DFT results

crystal & system & method & remark & result \\
\hline
the gas-phase reaction BiH2(OEt) → BiH3 + MeCHO & - & PBE0-D3(BJ) & not checked against measurements & heat of reaction at 298 K (ΔH, negative if exothermic) 60.4 kJ/mol; reaction entropy at a temperature of 298 K and a pressure of 1 bar 156 J/(mol K) \\
the gas-phase reaction Zn(OMe)2 + H2O → Zn(OH)(OMe) + MeOH & - & r2SCAN-D4//PBE0-D3(BJ) & not checked against measurements & heat of reaction at 298 K (ΔH, negative if exothermic) -6.6 kJ/mol \\
gas-phase reaction Zr(N(CH3)2)4 + Si(OH)(NH2)3 → Zr(OSi(NH2)3)(N(CH3)2)3 + HN(CH3)2 & second reactant: a molecular model of a silanol on nitride; surface modeled: silicon nitride & ωB97M-V//ωB97X-D3(BJ) & not checked against measurements; the new group bends back onto the metal, which a surface may not allow & heat of reaction ΔH at 298 K -93.1 kJ/mol; molar Gibbs energy change on reaction at 100 °C and a pressure of 1 bar -83.1 kJ/mol; molar Gibbs energy change on reaction at 200 °C and a pressure of 1 bar -80.4 kJ/mol; molar Gibbs energy change on reaction at 300 °C and a pressure of 1 bar -77.6 kJ/mol; molar Gibbs energy change on reaction at 400 °C and a pressure of 1 bar -74.8 kJ/mol \\
gas-phase reaction Ru2Cl4(CO)6 → Ru2Cl4(CO)5 + CO & - & ωB97M-V//PBE0-D3(BJ) in PySCF & this method missed its lab check & ΔH$_{rxn}$ at 298 K 35.8 kJ/mol \\
the gas-phase reaction Si(CH3)2(N(CH3)2)2 + Si(NH2)4 → Si(CH3)2(N(CH3)2)(NHSi(NH2)3) + HN(CH3)2 & second reactant: a molecular model of an amino group; surface modeled: silicon nitride & PW6B95-D3(BJ)//ωB97X-D3(BJ) & not checked against measurements & heat of reaction ΔH at 298 K -16.1 kJ/mol \\
gas-phase reaction Al(N(CH3)2)2I → Al(N(CH3)2)I + N(CH3)2 & - & ωB97M(2)//PBE0-D3(BJ) & not checked against measurements & ΔH$_{rxn}$ at 298 K 378.3 kJ/mol \\
the gas-phase reaction Zr(iPr)4 → ZrH(iPr)3 + propene & - & r2SCAN-D4//PBE0-D3(BJ) & not checked against measurements & heat of reaction at 298 K (ΔH, negative if exothermic) 103.1 kJ/mol \\
gas-phase reaction CH3CH(CH3)NH2 → CH3CHCH3 + NH2 & - & r2SCAN-D4//PBE0-D3(BJ) & not checked against measurements & ΔH$_{rxn}$ at 298 K 320.7 kJ/mol \\
gas-phase reaction cyclo[CHCHCHCHCHCHCHCH] → cyclo[CCHCHCHCHCHCHCH] + H & - & RPBE//PBE0-D3(BJ) & - & ΔH$_{rxn}$ at 298 K 356.2 kJ/mol \\
gas-phase reaction Al(CH3CH(CH2)CH3)2Cl → AlH(CH3CH(CH2)CH3)Cl + CH3C(CH2)CH3 & - & optB88-vdW//PBE0-D3(BJ) & the same calculation in ωB97M-V missed its lab check & ΔH$_{rxn}$ at 298 K 97.9 kJ/mol \\
gas-phase reaction CH3C(CH2)OH → CH2CCH2 + H2O & - & RPBE//PBE0-D3(BJ) & not checked against measurements & ΔH$_{rxn}$ at 298 K 93.4 kJ/mol \\
the gas-phase addition MoOCl3 + NH3 → Mo(NH2)(OH)Cl3 & - & PW6B95-D3(BJ)//ωB97X-D3(BJ) & not checked against measurements & heat of reaction ΔH at 298 K -2.9 kJ/mol \\
gas-phase reaction P(vinyl)3 → PH(vinyl)2 + C2H2 & - & PBE0-D3(BJ) & not checked against measurements & heat of reaction at 298 K (ΔH, negative if exothermic) 188.0 kJ/mol; reaction entropy at a temperature of 298 K and a pressure of 1 bar 155 J/(mol K) \\
gas-phase reaction InMe2(dmp) + NH3 → InMe2(NH2) + NMe2Pr & dmp: 3-dimethylaminopropyl & CCSD(T)//PBE0-D3(BJ) & not checked against measurements & heat of reaction at 298 K (ΔH, negative if exothermic) 28.8 kJ/mol \\
the gas-phase reaction Cu(Me-amd)2 + H2O → Cu(OH)(Me-amd) + HMe-amd & Me-amd: N,N'-dimethylacetamidinato & r2SCAN-D4//PBE0-D3(BJ) & not checked against measurements & heat of reaction at 298 K (ΔH, negative if exothermic) 48.3 kJ/mol \\
protonolysis reaction GaF$_{3}$(g) + HCOOH(g) → Ga(HCOO)F$_{2}$(g) + HF(g) & - & ωB97M-V//ωB97X-D3(BJ) & - & heat of reaction ΔH at 298 K -49.1 kJ/mol; molar Gibbs energy change on reaction at 100 °C and a pressure of 1 bar -39.1 kJ/mol; molar Gibbs energy change on reaction at 200 °C and a pressure of 1 bar -36.5 kJ/mol; molar Gibbs energy change on reaction at 300 °C and a pressure of 1 bar -34.2 kJ/mol; molar Gibbs energy change on reaction at 400 °C and a pressure of 1 bar -31.9 kJ/mol \\
the gas-phase reaction NbI5 → NbI4 + I & - & rev-vdW-DF2//PBE0-D3(BJ) & not checked against measurements & ΔH$_{rxn}$ at 298 K 165.0 kJ/mol \\
the gas-phase reaction Rh(acac)(cod) → Rh(acac) + cod & acac: acetylacetonate, cod: 1,5-cyclooctadiene & ωB97M(2)//PBE0-D3(BJ) & not checked against measurements; a ground state's spin is unsure & ΔH$_{rxn}$ at 298 K 401.9 kJ/mol \\
gas-phase reaction AlH2(OtBu) → AlH2(OH) + Me2C=CH2 & - & r2SCAN-D4//PBE0-D3(BJ) & not checked against measurements & heat of reaction at 298 K (ΔH, negative if exothermic) 59.4 kJ/mol \\
gas-phase protolysis CoCp2 + HCl → CoCpCl + CpH & - & PW6B95-D3(BJ)//ωB97X-D3(BJ) & the same calculation in ωB97M-V missed its lab check on transition metals' reaction enthalpies & heat of reaction ΔH at 298 K 6.8 kJ/mol \\
gas-phase reaction La(vinyl)3 → LaH(vinyl)2 + C2H2 & - & PBE0-D3(BJ) & not checked against measurements & heat of reaction at 298 K (ΔH, negative if exothermic) 205.5 kJ/mol; reaction entropy at a temperature of 298 K and a pressure of 1 bar 123 J/(mol K) \\
gas-phase reaction SiMe3(NHtBu) → SiMe3(NH2) + Me2C=CH2 & - & CCSD(T)//PBE0-D3(BJ) & not checked against measurements & heat of reaction at 298 K (ΔH, negative if exothermic) 59.7 kJ/mol \\
gas-phase reaction SiEt4 + H2S → SiEt3(SH) + C2H6 & - & r2SCAN-D4//PBE0-D3(BJ) & not checked against measurements & heat of reaction at 298 K (ΔH, negative if exothermic) -75.3 kJ/mol \\
gas-phase reaction Al(iPr-amd)(C2H5)2 → Al(C2H5)2 + iPr-amd & iPr-amd: N,N'-diisopropylacetamidinate & CCSD(T)//PBE0-D3(BJ) & not checked against measurements & ΔH$_{rxn}$ at 298 K 515.8 kJ/mol \\
gas-phase reaction IrBr3 + H2 → IrHBr2 + HBr & - & CCSD(T)//PBE0-D3(BJ) & not checked against measurements; a ground state's spin is unsure; the program warned about an electronic state & heat of reaction at 298 K (ΔH, negative if exothermic) -2.6 kJ/mol \\
formation of NiH(NH$_{2}$)(CO)$_{3}$ from Ni(CO)$_{3}$ and NH$_{3}$ by gas-phase oxidative addition & - & CCSD(T)//ωB97X-D3(BJ) & the same calculation in ωB97M-V missed its lab check on transition metals' reaction enthalpies; a large T1 diagnostic; a species has a lower, rearranged form & heat of reaction ΔH at 298 K 127.6 kJ/mol \\
gas-phase reaction Si3H8 + H2O → SiH(SiH3)2(OH) + H2 & - & CCSD(T)//PBE0-D3(BJ) & - & heat of reaction at 298 K (ΔH, negative if exothermic) -55.8 kJ/mol \\
gas-phase reaction TiCl3(NEt2) → TiHCl3 + EtN=CHMe & - & PBE0-D3(BJ) & not checked against measurements & heat of reaction at 298 K (ΔH, negative if exothermic) 227.3 kJ/mol; reaction entropy at a temperature of 298 K and a pressure of 1 bar 178 J/(mol K) \\
protonolysis reaction MoO$_{2}$I$_{2}$(g) + HCOOH(g) → MoO$_{2}$(HCOO)I(g) + HI(g) & - & ωB97M-V//ωB97X-D3(BJ) & this method missed its lab check on transition metals' reaction enthalpies & heat of reaction ΔH at 298 K 19.2 kJ/mol; molar Gibbs energy change on reaction at 100 °C and a pressure of 1 bar 27.3 kJ/mol; molar Gibbs energy change on reaction at 200 °C and a pressure of 1 bar 29.4 kJ/mol; molar Gibbs energy change on reaction at 300 °C and a pressure of 1 bar 31.3 kJ/mol; molar Gibbs energy change on reaction at 400 °C and a pressure of 1 bar 33.1 kJ/mol \\
the gas-phase protolysis Cu(hfac)(vtms) + HCl → Cu(vtms)Cl + Hhfac & Hhfac: hexafluoroacetylacetone (enol), hfac: hexafluoroacetylacetonate, vtms: vinyltrimethylsilane, SiC5H12 & r2SCAN-D4//ωB97X-D3(BJ) & the same calculation in ωB97M-V missed its lab check on transition metals' reaction enthalpies & heat of reaction ΔH at 298 K 30.1 kJ/mol \\
gas-phase reaction S(OtBu)2 → S(OH)(OtBu) + Me2C=CH2 & - & ωB97M-V//PBE0-D3(BJ) & not checked against measurements & heat of reaction at 298 K (ΔH, negative if exothermic) 76.8 kJ/mol; ΔG$_{rxn}$ at 298 K and 1 bar 19 kJ/mol; ΔG$_{rxn}$ at 500 K and 1 bar -22 kJ/mol; ΔG$_{rxn}$ at 700 K and 1 bar -63 kJ/mol \\
gas-phase reaction NbBr5 → NbBr4 + Br & - & ωB97M-V//PBE0-D3(BJ) & not checked against measurements; unsure, as CCSD(T) disagrees & ΔH$_{rxn}$ at 298 K 180.8 kJ/mol \\